Calculated properties

When La2FeAlO6 (R-3, #148) (+3% biaxial strain in the (0001) plane) is calculated with SevenNet-l3i5 (machine-learned potential), the ΔE vs. the undeformed cell is 21.87 meV/atom and the average in-plane stress (tensile positive) is 9.646 GPa.
We ran MACE-MPA-0 (machine-learned potential) on Li2TaNbO6 (R3) (+2.25% biaxial strain in the (10-10) plane, other dimensions held) and found that its ΔE vs. the undeformed cell is 5.996 meV/atom and its average in-plane stress (tensile positive) is 3.447 GPa.
When W2SSe3 (P3m1) (-1.5% uniaxial strain along [1-100], other dimensions held) is calculated with PET-OMat-S+D3(BJ) (machine-learned potential), the ΔE vs. the undeformed cell is 2.813 meV/atom and the uniaxial stress (+ tensile, − compressive) is -3.156 GPa.
When InGaAl2N4 (Cm) (+2.4% uniaxial strain along [010]) is calculated with PBEsol, the ΔE vs. the undeformed cell is 5.122 meV/atom and the uniaxial stress (+ tensile, − compressive) is 5.803 GPa.
When Zn2SnO4 (Pbam, #55) (+0.5% biaxial strain in the (001) plane) is calculated with PBEsol, the ΔE vs. the undeformed cell is 0.450 meV/atom and the average in-plane stress (tensile positive) is 1.262 GPa.
When Cs2HgGeBr6 (P4/mmm, #123) (-3% biaxial strain in the (001) plane) is calculated with SevenNet-l3i5 (machine-learned potential), the ΔE vs. the undeformed cell is 10.00 meV/atom and the average in-plane stress (tensile positive) is -1.531 GPa.
We ran MACE-MPA-0 (machine-learned potential) on Pb2TiSnO6 (P4mm, #99) (+1% biaxial strain in the (001) plane) and found that its ΔE vs. the undeformed cell is 1.234 meV/atom and its average in-plane stress (tensile positive) is 1.556 GPa.
We ran PBE on MgZn5O6 (P3m1) (+1.6% biaxial strain in the (10-10) plane, other dimensions held) and found that its ΔE vs. the undeformed cell is 5.048 meV/atom and its average in-plane stress (tensile positive) is 4.216 GPa.
When Mg3Sb2P4 (P-43m, #215) (+2.4% biaxial strain in the (001) plane) is calculated with r2SCAN (remark: doubtful), the ΔE vs. the undeformed cell is 5.576 meV/atom.
We ran SevenNet-0 (machine-learned potential) on HfO2 (Pca2_1, #29) (+2% biaxial strain in the (001) plane, other dimensions held) and found that its ΔE vs. the undeformed cell is 12.32 meV/atom and its average in-plane stress (tensile positive) is 7.724 GPa.
We ran PBEsol on θ-Al2O3 (-4.5% biaxial strain in the (001) plane) and found that its ΔE vs. the undeformed cell is 37.94 meV/atom.
We ran MACE-MPA-0+D3(BJ) (machine-learned potential) on MgLa2O4 (I4/mmm, #139) (+1.5% shear strain between [110] and [001]) and found that its ΔE vs. the undeformed cell is 0.711 meV/atom and its shear component of the stress tensor is 1.128 GPa.